First-principles data

- O at the Σ11 (113)[1-10] symmetric tilt grain boundary in fcc Rh, interstitial, 1.19 solute atoms per nm²: r²SCAN shortest O-Rh distance 1.97 Å, Bader charge of the O solute -0.92 e, expansion normal to the boundary, relative to the clean one 0.06 Å